{"formula": "TiSiO4", "sg": "Pnc2", "xc": "PBE", "length of lattice vector a [Å]": 4.760, "length of lattice vector b [Å]": 4.405, "lattice parameter c [Å]": 5.224, "volumetric mass density [g cm⁻³]": 4.243, "average nearest-neighbor distance [Å]": 1.792, "minimum distance from Si to its nearest neighbors [Å]": 1.738}
{"formula": "GaGeSbSe4", "sg": "I-4m2", "xc": "LDA", "length of lattice vector a [Å]": 5.487, "lattice parameter c [Å]": 10.59, "volumetric mass density [g cm⁻³]": 6.038, "average nearest-neighbor distance [Å]": 2.667, "minimum distance from Ge to its nearest neighbors [Å]": 2.729, "longest Ge bond length in the first coordination shell [Å]": 2.746}